Computed values

tetragonal Ba-Au-Zn-Ga compound BaAuZnGa₂ (I4̄m2, tetragonal) by PET-MAD-S 1.6 (machine-learned potential) -> compression modulus 57 GPa
Ga4P2AsSb (P-4m2) by r2SCAN meta-GGA -> hole effective mass mh* harmonically averaged over directions 0.153 m_0, modulus of rigidity (Hill average) 46.95 GPa, Young's modulus (Voigt–Reuss–Hill average) 116.0 GPa, C11 144.0 GPa, C12 24.05 GPa